Within r²SCAN, orthorhombic Cs₂Cm₂O₅ (space group Fmmm) is found to have a ΔEf of -2.34 eV atom⁻¹.